{"formula": "Ge6STe5", "sg": "P1", "case": "+0.5% biaxial strain in the (001) plane", "xc": "HSE06@PBE", "calculated energy band gap [eV]": 0.8}
{"formula": "GeCN2O", "sg": "P21, #4", "case": "[100]–[010] shear strain: +0.75%", "xc": "DFT (LDA)", "calculated energy band gap [eV]": 3.8}